Sr2Au3Si (Pmm2), (111) surface, ending in AuSi over 2 Sr; DFT-r2SCAN; work function φ 2.57 eV
L12 FePt3 (Pm-3m, cubic), (111) face, outermost layer FePt3, subsurface FePt3; DFT-r2SCAN; work function φ 5.31 eV
Ho4NiGa12 (Im-3m), (100) surface, ending in half a plane of Ga over NiGa8; DFT-r2SCAN; work function φ 4.26 eV
hcp Tc, (10-10) face, outermost layer Tc, subsurface Tc; DFT-r2SCAN; work function φ 4.48 eV; vs experimental value: Tc (P63/mmc): work function = 4.88 eV (polycrystal)
CaGaN (P4/nmm), (110) surface, ending in CaGaN over CaGaN; DFT-r2SCAN; work function φ 3.35 eV
cubic antiperovskite Ca3GeO, (100) face, outermost layer a half-occupied layer of Ca2O, subsurface CaGe; DFT-r2SCAN (remark: The ionisation energy lies outside the usual range, so it may be wrong); work function φ 1.75 eV
Co2Ta9S6 (P-62m, hexagonal), (10-11) face, outermost layer Ta, subsurface S; DFT-r2SCAN; work function φ 3.85 eV
Ti3SiC2 (P63/mmc), (0001) surface, ending in Si over Ti; DFT-r2SCAN; work function φ 5.05 eV; vs experimental value: Ti3SiC2 (P63/mmc): work function = 5.07 eV
La2PtAl6Si4 (R-3m), (10-11) surface, ending in La over Al; DFT-r2SCAN; work function φ 3.36 eV
TbAuGe (P63mc), (10-10) surface, ending in AuGe over 2 Tb; DFT-r2SCAN; work function φ 4.52 eV
La21Mn8C12Sb7 (Fm-3m, cubic), (111) face, outermost layer Mn, subsurface 3 C; DFT-r2SCAN; work function φ 2.84 eV
Pt2CuZn (I4/mmm, tetragonal), (101) face, outermost layer Pt, subsurface Cu; DFT-r2SCAN; work function φ 5.13 eV
Zr6CuBi2 (P-62m, hexagonal), (11-20) face, outermost layer 2 Zr, subsurface CuBi2; DFT-r2SCAN; work function φ 3.28 eV
SrTiVO5 (C2/c), (001) surface, ending in half a plane of O over half a plane of O and SrVO; DFT-r2SCAN; work function φ 3.81 eV
Ti4Al2CN (P-3m1, trigonal), (10-11) face, outermost layer Ti, subsurface C; DFT-r2SCAN; work function φ 3.28 eV
Ni3PdSi4 (Pmm2, orthorhombic), (001) face, outermost layer 2 Ni, subsurface 2 Si; DFT-r2SCAN; work function φ 4.14 eV
BaPtP (P213, cubic), (110) face, outermost layer Ba, subsurface BaPtP; DFT-r2SCAN; work function φ 1.85 eV
YScCu2As4 (P4mm, tetragonal), (102) face, outermost layer As, subsurface ScCu; DFT-r2SCAN; work function φ 4.33 eV
VPt3 (Pm-3m), (110) surface, ending in half a plane of VPt over 2 Pt; DFT-r2SCAN; work function φ 4.76 eV
Ag2Mn3V3O12 (C2/c, monoclinic), (110) face, outermost layer O (out of MnO3), subsurface O and V; DFT-r2SCAN; work function φ 5.79 eV
La2C3 (I-43d), (110) surface, ending in half a plane of C over C; DFT-r2SCAN; work function φ 2.89 eV
EuHg (Pm-3m, cubic), (100) face, outermost layer a half-occupied layer of Hg, subsurface Eu; DFT-r2SCAN; work function φ 3.53 eV
MgRh2SnO6 (R3), (10-11) surface, ending in half a plane of O over Mg, O and O; DFT-r2SCAN; work function φ 4.57 eV
FeNi2Rh (P4/mmm), (001) surface, ending in FeRh over 2 Ni; DFT-r2SCAN; work function φ 5.04 eV
ZrTi (Amm2, orthorhombic), (011) face, outermost layer Zr, subsurface Ti; DFT-r2SCAN; work function φ 3.56 eV
TbIrIn (P-62m, hexagonal), (11-21) face, outermost layer 2 Ir, subsurface 2 Tb; DFT-r2SCAN; work function φ 3.74 eV
TmSb (Fm-3m, cubic), (100) face, outermost layer TmSb, subsurface TmSb; r2SCAN+rVV10; work function φ 4.18 eV
HfTiN (Cmmm), (110) surface, ending in Ti over N; DFT-r2SCAN; work function φ 3.20 eV
pyrite PtN2, (110) face, outermost layer N, subsurface Pt (out of Pt2N2) and N; DFT-r2SCAN; work function φ 4.57 eV
FeNi (C2/m, monoclinic), (001) face, outermost layer Fe, subsurface Ni; DFT-r2SCAN; work function φ 4.18 eV
Pd2Si (P4/nmm, tetragonal), (100) face, outermost layer Pd2Si, subsurface Pd2Si; DFT-r2SCAN; work function φ 4.59 eV; vs experimental value: Pd2Si (P-62m): work function = 5.1 eV (approximate mid-value of reported values)
BaSr15 (P4/mmm, tetragonal), (001) face, outermost layer 2 Sr, subsurface 2 Sr, 2 Sr, 2 Sr, 2 Sr, 2 Sr and BaSr; DFT-r2SCAN; work function φ 2.56 eV